Calculated properties

Formula & System & Method & Remark & Result \\
\hline
rearranged form of amorphous Si$_3$N$_4$ with F and NH, after adsorbing 3.4 HF per nm² & removal of one surface atom as SiF4(g), 1.16 nm^2 surface supercell & rev-vdW-DF2//r²SCAN+rVV10 & not checked against measurements; a rebuilt layer, which a real surface needn't reach; an upper bound; one patch of a glass that a learned potential made & lowest removal energy found among the sites, with any ligands supplied by the surface 3.43 eV \\
amorphous oxide with a metal composition of In:Ga:Zn = 10:1:1 & O atom (bonded to 4 In; 2.77 Å from the defect) at interstitial H (charge +1; as a hydroxyl; nearest metals In at 2.5 Å, In at 2.6 Å, In at 2.6 Å, In at 2.7 Å and In at 3.2 Å) & DFT-r2SCAN & such values missed their lab check; a learned potential made the glass & electric quadrupole coupling constant C_Q of the O-17 nucleus 3.57 MHz; η$_Q$ 0.25 \\